1. VCr6Mn2 (space group C2/m): r²SCAN number of 3d electrons per vanadium atom in filled states 4.0, occupied V 3d band center relative to the Fermi level -1.74 eV, number of 3d electrons per chromium atom in filled states 5.1, occupied Cr 3d band center relative to the Fermi level -2.28 eV, number of 3d electrons per manganese atom in filled states 5.7, occupied Mn 3d band center relative to the Fermi level -2.68 eV